First-principles data

compound	symmetry	theory	remark	highest-frequency Γ mode without LO–TO splitting [cm^-1]
Ga2BiN3	P3m1, No. 156	PBE	without LO-TO splitting	587